First-principles data

* fluorinated anatase-phase TiO₂(001) with 4.7 nm⁻² of terminal F, etch step HBr(g) → Br (on 1 Ti) + H (on 1 O), with the surface's Ti-F formed (HBr splitting its H-Br bond, starting over Ti and O), lateral cell area of 1.28 nm²: r²SCAN+rVV10 (remark: the saddle covers only a later part of the step) Br-H distance at the transition state (a bond that the reaction breaks) 1.50 Å, lower bound on the transition state's imaginary frequency 276 cm-1